Task: estimate the r2SCAN+rVV10 result for lone bismuth atom on a free-standing one-layer GaS membrane with one missing S atom in the top face (where it lands from above, in a periodic sheet of 63 atoms).
Answer: highest filled level relative to the vacuum (on the atom's side) -5.90 eV and lowest empty level relative to the vacuum (on the atom's side) -5.30 eV

Q: What does r²SCAN give for the B$_{\mathrm{C}}$-F$_{\mathrm{i}}$ complex in 4H-SiC (P6$_{3}$mc) (in its lowest form at each charge) (remark: not checked against measurements)?
A: The relaxation volume (charge 0) is 14.5 Å³, the slope of the formation energy with tensile biaxial strain in the (001) plane (charge 0) is -201 meV/%, the slope of the formation energy with tensile strain under uniaxial stress along [100] (charge 0, minimum over orientations) is -88 meV/% and the slope of the formation energy with tensile strain under uniaxial stress along [100] (charge 0, maximum over orientations) is -77 meV/%.

Task: estimate the rev-vdW-DF2 result for an adsorbed layer of SiH on Si-terminated Mo$_{5}$Si$_{3}$(110) (1.01 nm² cell) (remark: not checked against measurements; lies above a mixture of thinner and denser layers in rev-vdW-DF2).
Answer: mean formation energy per adsorbate (4.0 per nm², against SiH4(g) and H2(g)) -0.48 eV

Task: estimate the rev-vdW-DF2 result for the reaction RhCp(CO)2* → RhCp(CO)* + CO* on Rh(111) precovered with 5.1 O per nm² (1.57 nm² cell) (remark: the saddle has no imaginary mode on a rigid slab).
Answer: Rh-C distance in the transition state (breaking bond) 2.88 Å, net Bader charge on the adsorbate in the transition state 0.22 e and zero-point correction to the forward barrier 0.00 eV

Task: estimate the rev-vdW-DF2//r2SCAN+rVV10 result for the reaction O-H* + Si2H6 → O-SiH3* + SiH4 (first ligand exchange) on amorphous SiO2 with 4.1 OH per nm² (1.45 nm² cell) (remark: r2SCAN+rVV10 missed its lab check on barriers; one patch of a glass that a learned potential made).
Answer: activation barrier (from the adsorbed state) 1.83 eV, transition-state energy (relative to the separated reactants) 1.31 eV, reverse barrier (from the adsorbed products) 2.64 eV and overall barrier (largest rise from any state to a later one, desorption included) 1.83 eV

Task: estimate the r2SCAN with HSE06 band edges result for interstitial B in HfSiO4 (I41/amd) (in the growth that favours it most, with chemical potentials relative to the elements of -0.15 eV for B) (remark: a lower state may be missing; an unsure finite-size correction; not checked against measurements).
Answer: formation energy with Fermi level at valence band top (charge +3) -7.91 eV and formation energy with Fermi level in mid gap 2.96 eV

Task: estimate the LC-ωPBE-D3(BJ)/SMD//B3LYP-D4 result for the aqueous cleavage of the Si-H bond of SiH(SiH3)2-H (a cluster model of silicon) by OH⁻ (2 further explicit waters, etchant at 1 mol/L, associative path) (remark: this method missed its lab check; no saddle was found, so a constrained structure stands in for it).
Answer: Gibbs energy of the second transition state relative to the separated reactants (Si-H breaks, 25 °C) 69.5 kJ/mol

Q: What does PBE0-D3(BJ)//ωB97X-D3(BJ) give for the gas-phase dissociative electron attachment e⁻ + TeH(NMe2) → TeH⁻ + NMe2 (remark: not checked against measurements)?
A: The thermochemical threshold energy at 0 K is -0.40 eV.

Task: estimate the ωB97X-D3(BJ) result for gaseous SbH⁻ (doublet, anion of: antimony monohydride).
Answer: Hirshfeld charge on the Sb atom -0.86 e, Hirshfeld charge on the H atom -0.14 e, Hirshfeld spin population on the Sb atom 0.98 and Hirshfeld spin population on the H atom 0.02

Q: What does PBE0-D3(BJ)/SMD//B3LYP-D4 with no outer waters give for the aqueous conversion of [Al(C5H8NO4)(OH)(H2O)4]⁺ (octahedral, singlet, ligand bound by 1 carboxyl O, protonated at amine N) to [Al(C5H8NO4)(OH)(H2O)3]⁺ (octahedral, singlet, ligand bound by 2 carboxyl O, protonated at amine N) (balanced by liquid water; ligand, in any protonation state: L-glutamate) (remark: not checked against measurements)?
A: The standard Gibbs energy change at 25 °C is 7.1 kJ/mol.

Task: estimate the ωB97M-V//ωB97X-D3(BJ) result for the gas-phase reaction NH3 + cyclo[OSiH2OSiH2OSiH2OSiH2] → NH2SiH2OSiH2OSiH2OSiH2OH (second reactant: a molecular model of a siloxane ring of four Si; surface modeled: silica).
Answer: Eckart tunneling factor at the highest transition state (100 °C) 1, Eckart tunneling factor at the highest transition state (200 °C) 1, Eckart tunneling factor at the highest transition state (300 °C) 1 and Eckart tunneling factor at the highest transition state (400 °C) 1

Task: estimate the transition-state theory with Eckart tunneling on PBE0-D3(BJ)//ωB97X-D3(BJ) result for TiBr$_{4}$ + SiCl$_{2}$ → Ti(SiBrCl$_{2}$)Br$_{3}$ (insertion, gas phase) (remark: the same calculation in ωB97M-V missed its lab check on rates; part of the path wasn't followed, so the barrier may be higher; may be far slower at low pressure).
Answer: log10 of the rate constant in cm³ molecule⁻¹ s⁻¹ (100 °C, high-pressure limit) -16.3, log10 of the rate constant in cm³ molecule⁻¹ s⁻¹ (200 °C, high-pressure limit) -15.9, log10 of the rate constant in cm³ molecule⁻¹ s⁻¹ (300 °C, high-pressure limit) -15.6 and log10 of the rate constant in cm³ molecule⁻¹ s⁻¹ (400 °C, high-pressure limit) -15.4